Calculated properties

According to r2SCAN+SOC, intermetallic Ca2Mg3Ga (space group No. 166) has a density of states within about 0.4 eV of the Fermi energy of 0.574 states/eV per atom. At the TASK level, P on the Se site (site 2 of 5) in a sheet of tungsten molybdenum selenide (W2Mo3Se10) (on 1 of 20 sublattice sites) shows a calculated largest spacing between adjacent energy levels near the Fermi level of 1.206 eV and a calculated E_LUMO − E_HOMO of 0.091 eV. At the HSE06 hybrid DFT level, the neutral H interstitial in protactinium phosphide (Pa3P4) (space group No. 220) (simulation box of 28 atoms) shows a density of states within about 0.4 eV of the Fermi energy of 0.751 states/eV per atom. According to r2SCAN meta-GGA, Se on the Te site in Pd7GaAs2Te2 (space group No. 139) (on 1 of 4 sublattice sites) has a substitutional energy of 0.19 eV. At the HISS+SOC level, the (100) surface of MgSe2 (space group C2/m) (9.2 Å film) shows a calculated direct band gap of 0.942 eV. At the OFR2 level, Au on the Cu site (site 3 of 3) in intermetallic ScHf2Cu9 (space group No. 12) (on 1 of 27 sublattice sites) shows a density of states within about 0.4 eV of the Fermi energy of 0.801 states/eV per atom. According to r2SCAN meta-GGA, Cu on the Si site in B20 NiSi (on 1 of 16 sublattice sites) has a substitutional energy of -1.21 eV. According to PET-OMat-S+D3(BJ) (machine-learned potential), ZrPtSSe3 (space group No. 8) has a lowest optical-branch frequency at the BZ center (negative for an imaginary mode) of 72.04 1/cm. According to DFT-LDA, CsRb3Ir2Cl2Br10 (space group No. 25) (remark: doubtful: it includes the strain energy of another functional's geometry) has an energy of mixing ΔE_mix (reference states: Cs2IrClBr5 and Rb2IrClBr5, both in space group I4mm) of 2.224 meV/atom. According to DFT (PBEsol), RaIrPtSe4O2 (space group No. 5) has a volume of 22.2 Å³ per atom. At the r2SCAN meta-GGA level, the (10-10) surface of Cr2Al (space group P-3m1) (10.5 Å film) (remark: doubtful) shows a surface energy γ of 2.59 J/m². At the r2SCAN+rVV10 level, aluminum gallium telluride (AlGa3Te10) (space group No. 8) shows an average electron effective mass of 0.31 mₑ. According to r2SCAN-L, PdPtIn2 (space group P4/mmm) has a volume of 17.9 Å³ per atom. According to HISS+SOC, the (100) surface of Pb2SeTe (space group No. 141) (12.6-Å-thick slab) has an ionization potential (IP) of 4.90 eV. At the PBEsol+DMFT level, FeCo5Ni2 (space group I4/mmm) shows a largest persistent d-electron local moment in the paramagnet of 1.998 μ_B and a largest unscreened (instantaneous) d-shell local moment of 2.483 μ_B. According to MVS, In3AlP4 (space group R-3m) has a density of states within about 0.4 eV of the Fermi energy of 0.339 states/eV per atom. At the HSE06 hybrid DFT level, the (100) surface of MnNi4Ge (space group C2/m) (15.0 Å film) shows a net magnetic moment μ of 1.05 Bohr magnetons per atom. At the BEEF-vdW level, silver copper gallium telluride (AgCu2GaTe4) (space group No. 38) shows a calculated energy gap of 0.00 eV. According to DFT (PBEsol), the (110) surface of intermetallic WFe2Al (space group No. 123) (8.1-Å-thick slab) has a density of states within about 0.2 eV of the Fermi energy of 0.695 states/eV per atom. According to optB86b-vdW, Ga on the B site in SrB2PtO6 (space group No. 148) (on 1 of 8 sublattice sites) (remark: doubtful: it includes the strain energy of another functional's geometry) has a substitutional energy of 2.53 eV. According to PET-OMat-S (machine-learned potential), intermetallic Li2BaSrBi2 (space group No. 164) has a K0 of 26 GPa. At the PET-OMat-S (machine-learned potential) level, intermetallic Ca4MgIn3 (space group No. 166) shows a ΔHf of -0.40 eV atom⁻¹. At the MACE-MPA-0 (machine-learned potential) level, the (100) surface of Rb2PdSe2 (space group Immm) (7.6 Å film) shows a surface energy γ of 0.47 J/m². According to DFT-LDA, Ag2Al2STe3 (space group No. 5) has a volume of 26.8 Å³ per atom.